First-principles data

Ba2 Cd1 F2 S2 (space group No. 115)
functional: r2SCAN meta-GGA
mean atomic volume: 23 Å³ per atom

olivine Fe2GeS4
functional: r2SCAN meta-GGA
E_form: -0.5 eV/atom